DFT results

Task: estimate the ωB97M-V/SMD//B3LYP-D4 result for the splitting of the silicon–hydrogen bond of Si(GeH3)3–H (a cluster mimicking SiGe) by the OH⁻ anion in water (3 further explicit waters, etchant at 1 mol/L, associative path) (remark: this method missed its lab check; the change with temperature is unreliable).
Answer: Gibbs free energy of activation ΔG‡ at 80 °C for the greatest climb from the reactants or any previously reached minimum 89.1 kJ/mol and base-10 logarithm of the per-bond Eyring rate in s⁻¹ at 80 °C and an etchant concentration of 1 mol L⁻¹ -0.3

Task: estimate the ωB97M-V/SMD//B3LYP-D4 result for the aqueous oxidation of the Si-H bond of Si(SiH3)(SnH3)(OH)-H (a cluster model of SiGeSn) by peracetic acid (3 further explicit waters, etchant at 1 mol/L, multistep oxidation) (remark: this method missed its lab check; the change with temperature is unreliable).
Answer: Gibbs free energy of activation ΔG‡ at 80 °C for the greatest climb from the reactants or any previously reached minimum 126.6 kJ/mol and base-10 logarithm of the per-bond Eyring rate in s⁻¹ at 80 °C and an etchant concentration of 1 mol L⁻¹ -5.9

Q: What does ωB97M-V/SMD//B3LYP-D4 give for the breaking of the In-O bond in a cluster model of In2O3, In(OH)F(H2O)-OIn(OH)2(H2O), on reaction with HCl in the aqueous phase (3 further explicit waters, etchant at 1 mol/L, its parts already together, a path on which the metal first binds the new group) (remark: this method missed its lab check; the change with temperature is unreliable; the metal has fewer neighbors than in many solids, so may react far more easily than its film; the metal may hold too few waters; ωB97M-V's barriers on metals are below measured ones; forms with a further bridge, which can be much lower, were left out)?
A: The Gibbs free energy of activation ΔG‡ at 80 °C for the greatest climb from the reactants or any previously reached minimum is 45.6 kJ/mol and the log10 k (Eyring, per bond, k in s⁻¹, 80 °C, 1 M preassociated etchant) is 6.1.

Task: estimate the ωB97M-V/SMD//B3LYP-D4 result for the oxidation of the Ge–Ge bond in the germanium cluster model Ge(GeH3)2F–GeH3 by peracetic acid in aqueous solution (3 further explicit waters, etchant at 1 mol/L, one-step oxidation) (remark: this method missed its lab check; the change with temperature is unreliable; probably too high, as this functional overestimates saddles with a long O-O bond; ωB97M-V's barriers for Ge and SiGe are far above those from measured etch rates).
Answer: Gibbs free energy of activation ΔG‡ at 80 °C for the greatest climb from the reactants or any previously reached minimum 138.4 kJ/mol and base-10 logarithm of the per-bond Eyring rate in s⁻¹ at 80 °C and an etchant concentration of 1 mol L⁻¹ -7.6

Task: estimate the ωB97M-V/SMD//B3LYP-D4 result for the Si-Si cleavage step of a-Si etching by aqueous OH⁻ (modeled at SiH2-SiH2 in the ring cluster SiH2(SiH2)5) (3 further explicit waters, etchant at 1 mol/L, associative path) (remark: this method missed its lab check; the change with temperature is unreliable).
Answer: Gibbs free energy of activation ΔG‡ at 80 °C for the greatest climb from the reactants or any previously reached minimum 63.0 kJ/mol and base-10 logarithm of the per-bond Eyring rate in s⁻¹ at 80 °C and an etchant concentration of 1 mol L⁻¹ 3.5

Task: estimate the ωB97M-V/SMD//B3LYP-D4 result for Si–Si bond cleavage in the SiGe cluster model SiH2(OH)-Si(SiH3)2GeH3 by OH⁻ in aqueous solution (3 further explicit waters, etchant at 1 mol/L, associative path) (remark: this method missed its lab check; the change with temperature is unreliable).
Answer: Gibbs free energy of activation ΔG‡ at 80 °C for the greatest climb from the reactants or any previously reached minimum 56.9 kJ/mol and base-10 logarithm of the per-bond Eyring rate in s⁻¹ at 80 °C and an etchant concentration of 1 mol L⁻¹ 4.4

Q: What does ωB97M-V/SMD//B3LYP-D4 give for the aqueous-phase reaction of HF2⁻ with Ge(GeH3)3-GeH3 (Ge cluster model) that breaks the Ge-Ge bond (3 further explicit waters, etchant at 1 mol/L, direct path with no adduct) (remark: this method missed its lab check; the change with temperature is unreliable; ωB97M-V's barriers for Ge and SiGe are far above those from measured etch rates)?
A: The Gibbs free energy of activation ΔG‡ at 80 °C for the greatest climb from the reactants or any previously reached minimum is 178.1 kJ/mol and the base-10 logarithm of the per-bond Eyring rate in s⁻¹ at 80 °C and an etchant concentration of 1 mol L⁻¹ is -13.5.

Task: estimate the ωB97M-V/SMD//B3LYP-D4 result for Ge–Si bond cleavage in Ge(OH)3-SiH3 (a cluster model of SiGe) by OH⁻ in aqueous solution (3 further explicit waters, etchant at 1 mol/L, associative path) (remark: this method missed its lab check; the change with temperature is unreliable; ωB97M-V's barriers for Ge and SiGe are far above those from measured etch rates).
Answer: Gibbs free energy of activation ΔG‡ at 80 °C for the greatest climb from the reactants or any previously reached minimum 92.3 kJ/mol and base-10 logarithm of the per-bond Eyring rate in s⁻¹ at 80 °C and an etchant concentration of 1 mol L⁻¹ -0.8

Q: What does ωB97M-V/SMD//B3LYP-D4 give for the aqueous cleavage of the Si-C bond of Si(OH)F2-CH2SiH3 (a cluster model of SiC or SiCO) by OH⁻ (3 further explicit waters, etchant at 1 mol/L, associative path) (remark: this method missed its lab check; the change with temperature is unreliable)?
A: The Gibbs free energy of activation ΔG‡ at 80 °C for the greatest climb from the reactants or any previously reached minimum is 127.4 kJ/mol and the base-10 logarithm of the per-bond Eyring rate in s⁻¹ at 80 °C and an etchant concentration of 1 mol L⁻¹ is -6.0.

Q: What does ωB97M-V/SMD//B3LYP-D4 give for the breaking of the Si-O bond in a cluster model of SiO2, Si(OH)2F-OSi(OH)3, on reaction with H2SO4 in the aqueous phase (3 further explicit waters, etchant at 1 mol/L, its parts already together, associative path) (remark: this method missed its lab check; the change with temperature is unreliable)?
A: The Gibbs free energy of activation ΔG‡ at 80 °C for the greatest climb from the reactants or any previously reached minimum is 84.5 kJ/mol, the log10 k (Eyring, per bond, k in s⁻¹, 80 °C, 1 M preassociated etchant) is 0.4, the Gibbs free energy of activation ΔG‡ at 160 °C for the greatest climb from the reactants or any previously reached minimum is 103.8 kJ/mol and the log10 k (Eyring, per bond, k in s⁻¹, 160 °C, 1 M preassociated etchant) is 0.4.

Q: What does ωB97M-V/SMD//B3LYP-D4 give for the wet-etch step in which HF in water breaks the Ge-H bond of Ge(OH)3-H (3 further explicit waters, etchant at 1 mol/L, associative path) (remark: this method missed its lab check; the change with temperature is unreliable; ωB97M-V's barriers for Ge and SiGe are far above those from measured etch rates)?
A: The Gibbs free energy of activation ΔG‡ at 80 °C for the greatest climb from the reactants or any previously reached minimum is 131.0 kJ/mol and the base-10 logarithm of the per-bond Eyring rate in s⁻¹ at 80 °C and an etchant concentration of 1 mol L⁻¹ is -6.5.

Q: What does ωB97M-V/SMD//B3LYP-D4 give for the aqueous cleavage of the Si-O bond of SiF3-OSi(OH)3 (a cluster model of SiO2) by NH2O⁻ (3 further explicit waters, etchant at 1 mol/L, associative path) (remark: this method missed its lab check; the change with temperature is unreliable)?
A: The largest free energy barrier at 80 °C measured from the reactants or any preceding on- or off-pathway minimum is 54.9 kJ/mol and the base-10 logarithm of the per-bond Eyring rate in s⁻¹ at 80 °C and an etchant concentration of 1 mol L⁻¹ is 4.8.

Q: What does ωB97M-V/SMD//B3LYP-D4 give for the aqueous cleavage of the Si-Si bond of SiH(SiH3)2-SiH3 (a cluster model of silicon) by water (3 further explicit waters, in pure water, direct path with no adduct) (remark: this method missed its lab check; the change with temperature is unreliable)?
A: The Gibbs free energy of activation ΔG‡ at 80 °C for the greatest climb from the reactants or any previously reached minimum is 149.2 kJ/mol, the log10 of the Eyring rate constant per bond (s⁻¹) in pure water at 80 °C is -9.2, the Gibbs free energy of activation ΔG‡ at 160 °C for the greatest climb from the reactants or any previously reached minimum is 160.9 kJ/mol and the log10 of the Eyring rate constant per bond (s⁻¹) in pure water at 160 °C is -6.4.

Q: What does ωB97M-V/SMD//B3LYP-D4 give for the aqueous cleavage of the Si-O bond of SiH2(OSiH3)-OSiH3 (a cluster model of hydrogen silsesquioxane) by water (helped by H3PO4) (3 further explicit waters, etchant at 1 mol/L, associative path) (remark: this method missed its lab check; the change with temperature is unreliable)?
A: The Gibbs free energy of activation ΔG‡ at 80 °C for the greatest climb from the reactants or any previously reached minimum is 93.2 kJ/mol, the base-10 logarithm of the per-bond Eyring rate in s⁻¹ at 80 °C and an etchant concentration of 1 mol L⁻¹ is -0.9, the Gibbs free energy of activation ΔG‡ at 160 °C for the greatest climb from the reactants or any previously reached minimum is 110.2 kJ/mol and the base-10 logarithm of the per-bond Eyring rate in s⁻¹ at 160 °C and an etchant concentration of 1 mol L⁻¹ is -0.3.

Q: What does ωB97M-V/SMD//B3LYP-D4 give for the aqueous cleavage of the Si-Si bond of Si(OH)F-Si on an edge of a ten-atom cage cut from silicon and capped with H, as on a (100) face (a cluster model of silicon) by HF2⁻ (3 further explicit waters, etchant at 1 mol/L, associative path) (remark: this method missed its lab check; the change with temperature is unreliable)?
A: The Gibbs free energy of activation ΔG‡ at 80 °C for the greatest climb from the reactants or any previously reached minimum is 38.2 kJ/mol and the base-10 logarithm of the per-bond Eyring rate in s⁻¹ at 80 °C and an etchant concentration of 1 mol L⁻¹ is 7.2.

Task: estimate the ωB97M-V/SMD//B3LYP-D4 result for the aqueous oxidation of the Si-Si bond of SiH-Si across the dimer of a nine-atom cage cut from Si(100) and capped with H (a cluster model of silicon) by H2O2 (3 further explicit waters, etchant at 1 mol/L, multistep oxidation) (remark: this method missed its lab check; the change with temperature is unreliable).
Answer: Gibbs free energy of activation ΔG‡ at 80 °C for the greatest climb from the reactants or any previously reached minimum 130.2 kJ/mol and base-10 logarithm of the per-bond Eyring rate in s⁻¹ at 80 °C and an etchant concentration of 1 mol L⁻¹ -6.4

Q: What does ωB97M-V/SMD//B3LYP-D4 give for the Ga(OH)2(H2O)-AsH2 + Br2 reaction in water (Ga–As bond oxidation, cluster model of GaAs) (3 further explicit waters, etchant at 1 mol/L, multistep oxidation) (remark: this method missed its lab check; the change with temperature is unreliable; rough, as its top isn't a saddle; the metal has fewer neighbors than in many solids, so may react far more easily than its film; the metal may hold too few waters; ωB97M-V's barriers on metals are below measured ones)?
A: The Gibbs free energy of activation ΔG‡ at 80 °C for the greatest climb from the reactants or any previously reached minimum is 25.8 kJ/mol and the base-10 logarithm of the per-bond Eyring rate in s⁻¹ at 80 °C and an etchant concentration of 1 mol L⁻¹ is 9.0.

Q: What does ωB97M-V/SMD//B3LYP-D4 give for the aqueous cleavage of the Y-O bond of YF2(H2O)-OY(OH)2(H2O) (a cluster model of Y2O3) by HCl (3 further explicit waters, etchant at 1 mol/L, its parts already together, a path on which the metal first binds the new group) (remark: this method missed its lab check; the change with temperature is unreliable; rough, as its top isn't a saddle; the metal has fewer neighbors than in many solids, so may react far more easily than its film; the metal may hold too few waters; ωB97M-V's barriers on metals are below measured ones; forms with a further bridge, which can be much lower, were left out)?
A: The Gibbs free energy of activation ΔG‡ at 80 °C for the greatest climb from the reactants or any previously reached minimum is 48.5 kJ/mol and the log10 k (Eyring, per bond, k in s⁻¹, 80 °C, 1 M preassociated etchant) is 5.7.

Task: estimate the ωB97M-V/SMD//B3LYP-D4 result for the combined attack of HF and H3O⁺ on a Si(OSiH3)3-OSiH3 cluster representing SiO2 with Si–O bond rupture in aqueous medium (3 further explicit waters, etchant at 1 mol/L, its parts already together, associative path) (remark: this method missed its lab check; the change with temperature is unreliable).
Answer: Gibbs free energy of activation ΔG‡ at 80 °C for the greatest climb from the reactants or any previously reached minimum 86.6 kJ/mol and log10 k (Eyring, per bond, k in s⁻¹, 80 °C, 1 M preassociated etchant) 0.1

Task: estimate the ωB97M-V/SMD//B3LYP-D4 result for the aqueous-phase scission of the Si-O linkage by HF with H3O⁺ in the Si(CH3)2(OH)-OSi(OH)3 cluster representing a low-κ organosilicate dielectric (3 further explicit waters, etchant at 1 mol/L, its parts already together, direct path with no adduct) (remark: this method missed its lab check; the change with temperature is unreliable; a lower path may exist).
Answer: Gibbs free energy of activation ΔG‡ at 80 °C for the greatest climb from the reactants or any previously reached minimum 88.3 kJ/mol and log10 k (Eyring, per bond, k in s⁻¹, 80 °C, 1 M preassociated etchant) -0.2

Task: estimate the ωB97M-V/SMD//B3LYP-D4 result for the aqueous cleavage of the Zn-O bond of Zn(OH)(H2O)2-OGa(OH)2(H2O) (a cluster model of an oxide of In, Ga, Zn or Sn, such as IGZO or ITO) by acid hydrolysis with H3O⁺ (3 further explicit waters, etchant at 1 mol/L, hydrolysis) (remark: this method missed its lab check; the change with temperature is unreliable; the metal has fewer neighbors than in many solids, so may react far more easily than its film; the metal may hold too few waters; ωB97M-V's barriers on metals are below measured ones; forms with a further bridge, which can be much lower, were left out).
Answer: Gibbs free energy of activation ΔG‡ at 80 °C for the greatest climb from the reactants or any previously reached minimum 22.0 kJ/mol, base-10 logarithm of the per-bond Eyring rate in s⁻¹ at 80 °C and an etchant concentration of 1 mol L⁻¹ 9.6, Gibbs free energy of activation ΔG‡ at 160 °C for the greatest climb from the reactants or any previously reached minimum 23.5 kJ/mol and base-10 logarithm of the per-bond Eyring rate in s⁻¹ at 160 °C and an etchant concentration of 1 mol L⁻¹ 10.1

Task: estimate the ωB97M-V/SMD//B3LYP-D4 result for SiH(SiH3)2-H + NH3 (Si-H cleavage in water, Si cluster model) (3 further explicit waters, etchant at 1 mol/L, direct path with no adduct) (remark: this method missed its lab check; the change with temperature is unreliable; rough, as its top isn't a saddle).
Answer: Gibbs free energy of activation ΔG‡ at 80 °C for the greatest climb from the reactants or any previously reached minimum 174.4 kJ/mol and base-10 logarithm of the per-bond Eyring rate in s⁻¹ at 80 °C and an etchant concentration of 1 mol L⁻¹ -12.9

Q: What does ωB97M-V/SMD//B3LYP-D4 give for the aqueous-phase reaction of HF2⁻ with GeH(GeH3)F-GeH3 (Ge cluster model) that breaks the Ge-Ge bond (3 further explicit waters, etchant at 1 mol/L, associative path) (remark: this method missed its lab check; the change with temperature is unreliable; ωB97M-V's barriers for Ge and SiGe are far above those from measured etch rates)?
A: The Gibbs free energy of activation ΔG‡ at 80 °C for the greatest climb from the reactants or any previously reached minimum is 146.2 kJ/mol and the base-10 logarithm of the per-bond Eyring rate in s⁻¹ at 80 °C and an etchant concentration of 1 mol L⁻¹ is -8.8.

Task: estimate the ωB97M-V/SMD//B3LYP-D4 result for the aqueous cleavage of the Si-O bond of Si(CH3)3-OSi(OH)3 (a cluster model of a silylated oxide or low-k film) by HO2⁻ (keeping its O-O bond) (3 further explicit waters, etchant at 1 mol/L, associative path) (remark: this method missed its lab check; the change with temperature is unreliable).
Answer: Gibbs free energy of activation ΔG‡ at 80 °C for the greatest climb from the reactants or any previously reached minimum 74.5 kJ/mol and base-10 logarithm of the per-bond Eyring rate in s⁻¹ at 80 °C and an etchant concentration of 1 mol L⁻¹ 1.9